r²SCAN predicts that cubic cobalt silicide CoSi (space group P213, cubic) (B20 structure, (001)[100] slip system sheared, remaining stresses relaxed) has a Co–Co distance for the most elongated Co–Co neighbor pair under 17.5% shear strain of 3.032 Å, a Co–Co distance for the most elongated Co–Co neighbor pair under 18.6% shear strain of 3.073 Å, a Co–Co distance for the most elongated Co–Co neighbor pair under 19.2% shear strain of 3.098 Å, a Co–Co distance for the most elongated Co–Co neighbor pair under 20.1% shear strain of 3.135 Å and a Co–Co distance for the most elongated Co–Co neighbor pair under 21% shear strain of 3.191 Å.
transition-state theory with Eckart tunneling on ωB97M-V//ωB97X-D3(BJ) predicts that the gas-phase protolysis MoH2(EtCp)2 + HI → MoH2(EtCp)I + EtCpH (EtCpH: 1-ethylcyclopentadiene) (remark: this method missed its lab check on rates) has a log10 k_HPL at 100 °C (k in cm³/molecule/s) of -39.6, a log10 k_HPL at 200 °C (k in cm³/molecule/s) of -34.1, a log10 k_HPL at 300 °C (k in cm³/molecule/s) of -30.5 and a log10 k_HPL at 400 °C (k in cm³/molecule/s) of -28.0.
r2SCAN+rVV10 gives the reaction Si-C + CH3OH → Si-OCH3 + H-C of one molecule with one Si-C bond in SiCO glass without hydrogen (carbon content 9 at.%, represented by Si42C10O64) (average of 3 typical bonds) (remark: barely checked against measurements; the glass is a bond-switching model; probably about 0.2 eV too low, to judge by coupled cluster on molecules; at some sites it includes the molecule's move from another atom, where it may react more easily) a barrier to reaction from the molecule's energetically most favourable state beside the bond of 3.42 eV.
r²SCAN predicts that Pd migration by the vacancy mechanism in RhSi (space group Pnma) (on Si's site, paired with a vacancy of Si, axes b < a < c) (remark: this method missed its lab check) has an activation energy of diffusion at a fixed vacancy concentration of 0.20 eV.
HSE06 on r2SCAN geometries predicts that an O atom (bonded to 3 Ga; 2.72 Å from the defect) at an O vacancy (charge 0; the missing O was bonded to 3 Ga; nearest metals Ga at 1.4 Å, Ga at 1.8 Å, Ga at 2.2 Å, Ga at 2.8 Å and Ga at 3.0 Å) in amorphous Ga2O3 (remark: such values missed their lab check; a learned potential made the glass) has a C_Q(¹⁷O) of 5.23 MHz.
LAK on r2SCAN geometries predicts that cubic SrTiO3 (Pm-3m) with Ce on 6.25% of the Sr sites (1.0×10²¹ cm⁻³) (periodic array of neutral dopants, at the undoped r2SCAN lattice, no spin-orbit coupling) (remark: the same calculation in HSE06 missed its lab check; forms that distort the whole host were lower) has a Fermi energy E_F above the valence-band maximum (VBM) of 2.765 eV, an optical m* for n-type carriers of 0.782 m_0 and an unscreened plasma frequency of 1.36 eV.
harmonic transition-state theory on optB88-vdW//rev-vdW-DF2 gives the reaction Ni(iPr-dad)2* → Ni(CH3CH(CH3)NCHCHNC(CH3)CH3)(iPr-dad)* + H* on Ni/Si-terminated NiSi(111) precovered with 2.6 Si per nm² (1.54 nm² cell, iPr-dad: 1,4-diisopropyl-1,4-diazabutadiene) (remark: the same calculation in rev-vdW-DF2 missed its lab check on clean surfaces' barriers; DFT didn't follow the whole path; may be too fast, as any rise to the separated fragments isn't counted) a log10 of the rate constant of the forward reaction in s⁻¹ at 200 °C of 8.2, a log10 of the rate constant of the forward reaction in s⁻¹ at 300 °C of 9.0, a log10 of the rate constant of the forward reaction in s⁻¹ at 400 °C of 9.6 and a log10 of the fraction of gas-phase collisions with the surface that lead to reaction at 300 °C of 0.0.
r2SCAN+rVV10 predicts that rhenium cluster (n = 3) on a monolayer WS2 support (remark: this method missed its lab check; reactions weren't searched for, so a lower one may exist) has an energy difference E(surface bonds broken) − E(lowest intact form) of -0.54 eV.
GGA-PBEsol gives S diffusion along the coincidence interface of Cu(111) with N-terminated wurtzite AlN(000-1) (matched at 13:9 surface cells, rotated by 13.9°, AlN strained by -2.2% and -2.2%) (remark: the same calculation in r2SCAN missed its lab check; an idealized interface; the cell's two interfaces act on each other across the thin layer) a S–V pair migration energy along [-101] (Cu sites) of 1.23 eV, a S–V pair migration energy along [1-21] (Cu sites) of 1.23 eV, a S interstitial/interstitialcy migration energy, [-101] direction of 0.54 eV and a S interstitial/interstitialcy migration energy, [1-21] direction of 0.54 eV.
PBEsol on r2SCAN+rVV10 geometries predicts that rutile TiO2 with 1 P for Ti and 1 N for O in 16 formula units (lowest arrangement found, stress-free, space group Cm, the ideal rutile cell's axes a ≤ b) (remark: not checked against measurements; the rutile cell is partly reconstructed; the rutile cell can't hold a distortion that may lower it) has an avg. O Born effective charge (BEC, aa component) of -2.77 e, an avg. O Born effective charge (BEC, bb component) of -2.84 e, a Born effective charge along c averaged over all O ions of -3.44 e, an avg. N Born effective charge (BEC, aa component) of -3.82 e, an avg. N Born effective charge (BEC, bb component) of -1.46 e and a Born effective charge along c averaged over all N ions of -3.64 e.
rev-vdW-DF2 predicts that Ti(N(CH3)2)3Cp adsorbed on Si-terminated C54-TiSi2(111) precovered with 4.4 I per nm² (A = 1.82 nm²) has a largest Ti-N bond length inside the adsorbate of 1.94 Å, a largest C-N bond length inside the adsorbate of 1.46 Å, a largest Ti-C bond length inside the adsorbate of 2.46 Å and a C–C bond length in the adsorbate of 1.42 Å.
r²SCAN predicts that a cadmium atom occupying a gallium lattice site (CdGa) in wurtzite GaN (charge -1, atom: Ga with 4 N at 1.89 to 1.96 Å, 3.2 Å from the defect) has a net Bader charge on Ga in the ground state of 1.61 e and a Bader charge difference Δq of Ga (defective minus pristine crystal) of 0.00 e.
HSE gives a germanium–sodium defect pair (Ge(Si)–Na(i)) in α-quartz SiO2 (space group P3221, trigonal) (charge 0, spin 1/2, about C1 symmetry, nucleus: O with 1 Si at 1.60 Å, 1 Ge at 1.84 Å and 1 Na at 2.34 Å, 1.84 Å from the atom with the most spin) (remark: this charge is never the stable one) an isotropic part of the ¹⁷O hyperfine tensor of -21.2 MHz, a ¹⁷O dipolar hyperfine coupling T (A∥ = a_iso + 2T) of -4.33 MHz, a ¹⁷O nuclear quadrupole coupling e²Qq/h of -5.60 MHz, an EFG asymmetry (V_xx − V_yy)/V_zz of 0.65, a net spin within the atom's Voronoi cell of 0.025 electrons and a net s-electron spin within the atom's projector augmented-wave sphere of 0.002 electrons.
harmonic transition-state theory on optB88-vdW//rev-vdW-DF2 predicts that loss of a C atom from CCCH2CC(O)O* to the Ir(100) surface, leaving CCH2CC(O)O* + C* (remark: the same calculation in rev-vdW-DF2 missed its lab check on barriers) has a log10 of the rate constant of the forward reaction in s⁻¹ at 200 °C of 4.1, a log10 of the rate constant of the forward reaction in s⁻¹ at 300 °C of 5.7, a log10 of the rate constant of the forward reaction in s⁻¹ at 400 °C of 6.8 and a base-10 logarithm of the per-site reverse rate constant in s⁻¹ at 300 °C and unit coverages of 0.6.
r²SCAN predicts that an O atom (bonded to 2 In and 1 Ga; 3.53 Å from the defect) at an O vacancy (charge 0; the missing O was bonded to 2 Ga and 1 Zn; nearest metals Ga at 1.0 Å, Ga at 2.0 Å, Zn at 2.4 Å, Zn at 3.1 Å and Zn at 3.6 Å) in amorphous In-Ga-Zn oxide (In:Ga:Zn = 1:3:6) (remark: not checked against measurements; a learned potential made the glass; with the core hole its sign may differ) has an O 1s binding energy shift in the initial-state approximation, relative to the O mean in the pristine film of -0.50 eV and an initial-state O 1s core-level binding energy shift relative to the same atom in the defect-free structure of 0.03 eV.
BEEF-vdW on rev-vdW-DF2 geometries gives an ordered monolayer of the phosphonic acid C4H11O3P (R-PO(OH)2 → RPO3H* + H*, R = butyl, H* on a surface anion) on bare monoclinic ZrO2(001) (remark: not checked against measurements; the surface may rebuild to a lower form; a small difference, which magnifies errors; at one density or more, protons moved, so the layer isn't quite the equation's product; at one density or more, includes a rearrangement of the surface) a differential reaction energy per molecule from 2.48 to 3.73 molecules/nm² (negative = favorable) of -2.0 eV.
PBE0-D3(BJ)/SMD//B3LYP-D4 with no outer waters gives the aqueous conversion of [Hf(C6H5O7)(H2O)5]⁺ (square antiprismatic, singlet, ligand bound by 1 alcohol O and 2 carboxyl O, protonated at carboxyl O) to [Hf(C6H5O7)(H2O)4]⁺ (capped trigonal prismatic, singlet, ligand bound by 1 alcohol O and 2 carboxyl O, protonated at carboxyl O) (balanced by liquid water; ligand, in any protonation state: citrate) (remark: not checked against measurements) a standard Gibbs free energy change at 25 °C of -2.0 kJ mol⁻¹.
HSE06//r2SCAN+rVV10 gives a rearranged configuration of the OH-covered amorphous Al2O3 surface after exchange of 0.9 OH groups per nm² for Br (cell area 1.11 nm²) (remark: a rebuilt layer, which a real surface needn't reach; one patch of a glass that a learned potential made) a modification-induced vacuum level shift, measured against the potential deep inside the slab of 0.72 eV.
G0W0@ωB97X-D3(BJ)//ωB97X-D3(BJ) gives gaseous Ge(NH2)4 (name: tetraaminogermane) (remark: not checked against measurements) an ionization energy of occupied level 9, counted from the highest, degenerate levels grouped of 26.1 eV and an ionization energy of occupied level 10, counted from the highest, degenerate levels grouped of 27.1 eV.
TASK gives V_O near an interface of ZrO2/SiO2/Si(001) (1.7 Å inside a-SiO2, from interface 3, the second interface of SiO2 with ZrO2, at a 2-fold Si-coordinated site) (remark: one site in one model; shallow levels aren't counted; includes a wider rearrangement of the stack) a stable defect charge at E_F − E_V = 0, with E_V that of Si of 2 e and an equilibrium defect charge for the Fermi level at E_C of Si of 0.00 e.
transition-state theory on r2SCAN+rVV10 predicts that one Ar atom in amorphous SnO2 (remark: not checked against measurements; a learned potential made the glass; uncertain by an order of magnitude or more; a real film may be far more permeable; in some cells a lower path may be missing, or what the saddle joins is unconfirmed, or the top is approximate, as no saddle converged) has a log10 P (P in mol m⁻¹ s⁻¹ Pa⁻¹, dilute gas, 25 °C, median of 5 cells) of -98.4, a log10 P (P in mol m⁻¹ s⁻¹ Pa⁻¹, dilute gas, 200 °C, median of 5 cells) of -67.3 and a log10 P (P in mol m⁻¹ s⁻¹ Pa⁻¹, dilute gas, 400 °C, median of 5 cells) of -51.5.
rev-vdW-DF2 predicts that the reaction SiCl2F* → SiClF* + Cl* on Si-terminated HfSi(210) (axes b < c < a) (remark: not checked against measurements) has an energy change of the surface reaction, each species adsorbed on its own of -0.06 eV.
LC-ωPBE-D3(BJ)/SMD//B3LYP-D4 with no outer waters gives the displacement of 2 H2O from aqueous [Au(C2H8NO)(OH)(H2O)2]³⁺ by one C2H7NO to form [Au(C2H7NO)2(H2O)]³⁺ (ligand, in any protonation state: ethanolamine) (remark: the same calculation in ωB97M-V/SMD missed its lab check; the method's mean absolute error on like measurements is 10.4 log units; a structure keeps a stray imaginary mode) a log₁₀ K_bind (25 °C) of 21.2.
PBEsol on HSE06 geometries predicts that a zinc atom occupying a silicon lattice site (ZnSi) in zincblende Si0.5Ge0.5 (an ordered alloy, charge 0, spin 1, about C3v symmetry, nucleus: Ge with 4 Si at 2.40 to 2.41 Å, 3.91 Å from the atom with the most spin, mean of 6 alike) (remark: probably depends on the cell's size; the isotropic part lacks core polarization) has an isotropic component of the germanium-73 hyperfine tensor of -1.00 MHz and a ⁷³Ge anisotropic hf coupling A_aniso (A∥ = A_iso + 2A_aniso) of -0.68 MHz.
PBEsol on HSE06 geometries predicts that an aluminum–fluorine defect pair (AlZr–FO) in ordered Hf0.5Zr0.5O2 (space group Pc, monoclinic) (polar orthorhombic phase, Hf and Zr in alternate (001) planes, charge -1, spin 1/2, on the O site with 1 Hf and 2 Zr at a mean 2.11 Å, about C1 symmetry, nucleus: Hf with 7 O at 2.05 to 2.25 Å, 3.44 Å from the atom with the most spin) has a net spin within the atom's Voronoi cell of 0.022 electrons.
HSE predicts that a carbon atom occupying an oxygen lattice site (CO) in hexagonal La2O3 (μ_tot(q = +6) = 0 μB, μ_tot(q = +5) = 1 μB, q = +6 in a metastable atomic configuration) (remark: one charge is never the lowest (negative U); an unsure charge correction; the host also self-traps holes; such barriers missed their lab check, and real ones can be far lower) has an E_b,p (classical, CC diagram, q = +5 before capture) of 0.06 eV and an activation barrier for capture of a hole at charge +5, Marcus model of 0.15 eV.
r²SCAN gives an O atom (bonded to 2 Ga and 2 Zn at 1.85 to 2.19 Å) in a-InGaZnO (In:Ga:Zn = 2:3:1) (non-defective cell, melt-quench realization 4) (remark: such values missed their lab check; a learned potential made the glass) a C_Q(¹⁷O) of -2.07 MHz and an electric-field-gradient (EFG) asymmetry η of 0.61.
HSE gives a Ga dangling bond (backed by three N) with added SH near the interface of Si3N4 on the polar faces of GaN (0.6 Å into the GaN from interface 1, the Ga face, (0001), of GaN against Si3N4) (remark: one site in one model; the site was built around H, so may be tight; a lower structure may be missing; the passivant also bonds to other atoms; a nearby site is lower; a lower state of another sort isn't counted; the defect moves or rebonds away from this site; its depth differs with its charge; not checked against measurements) a dissociation energy into the defect plus a free SH radical (positive if bound), charge 0 conserved of 2.45 eV and a binding energy (positive if bound) relative to a free SH radical, Fermi level at mid-gap of GaN of 1.40 eV.
r2SCAN+rVV10 predicts that a free-standing (111) film of 6 cation layers cut from cubic (fluorite, Fm-3m) CeO2 (1×2 cell, bare, doped with 1 Hf for Ce per 102 Å² cell, dopants in the outermost cation layer) (remark: this method missed its lab check) has a segregation energy from the film's middle (negative if favorable) of 0.167 eV per Hf.
HSE06 ΔSCF on r2SCAN geometries gives a metal with a share of the trapped electrons at interstitial H (charge -1; with two electrons trapped on metals) in amorphous InGaZnO4 (remark: not checked against measurements; a learned potential made the glass; without the cell's charged background, about 0.2 eV higher per unit of positive charge; some sites may ionize in a larger cell; some sites aren't minima in HSE06; most sites include a lasting rearrangement of the glass; most sites are probably less stable than at charge +1) an average Zn 2p chemical shift at 24 zinc sites from the mean zinc binding energy in the defect-free film of -0.17 eV, a lower end of the range of Zn 2p binding-energy shifts ΔE_b at 24 Zn sites (zero at the Zn mean of the film without defects) of -1.06 eV, a highest Zn 2p core-level shift among 24 Zn sites, relative to the mean Zn 2p binding energy of the defect-free film of 0.32 eV and a mean Zn 2p core-level binding-energy shift over the 20 sites bonded to 3 O (relative to the Zn mean in the defect-free film) of -0.22 eV.
HSE06 ΔSCF on r2SCAN geometries gives a Zn atom (with a share of the trapped electrons; neighbours O at 1.89, 2.03 and 2.28 Å; nearest metal Zn at 2.47 Å; 3.88 Å from the defect) at interstitial H (charge -1; as a hydroxyl; nearest metals Zn at 2.4 Å, Zn at 2.4 Å, Zn at 2.7 Å, Zn at 2.9 Å and Ga at 3.3 Å) in amorphous ternary oxide containing gallium and zinc in a mole ratio of 1 to 2 (remark: not checked against measurements; a learned potential made the glass; metals trap two of the electrons, and in HSE06 such forms are almost never as stable as charge +1; includes a lasting rearrangement of the glass; without the cell's charged background, about 0.2 eV higher per unit of positive charge) a Zn 2p XPS binding energy shift vs. the mean over Zn atoms in the defect-free film of 0.02 eV.
LAK on r2SCAN geometries predicts that Zn2SnO4 (P4122) with Hf on 3.12% of the Zn sites (7.7×10²⁰ cm⁻³) (periodic array of neutral dopants, site beside 6 O, at the undoped r2SCAN lattice, no spin-orbit coupling) (remark: not checked against measurements) has a penetration of the Fermi level into the conduction band of 1.347 eV.